Calculated properties

| Compound | System | Method | Remark | Areal density of Nb(film)–Ti(electrode) contacts [per nm²] | Minimum d(Nb–Ti) across the interface (film Nb, electrode Ti) [angstrom] | Average Nb(film)–Ti(electrode) bond length [angstrom] |
|---|---|---|---|---|---|---|
| t-KNbO₃(001) (space group P4mm) between TiN(001) electrodes in short circuit | 17 cation planes thick, ending in NbO2, rock-salt TiN strained to fit the film, abrupt single-domain model, at the interface that the polarization points away from | r2SCAN+rVV10 | not checked against measurements; the electrode is strained by up to 6.0% | 25.4 | 3.08 | 3.08 |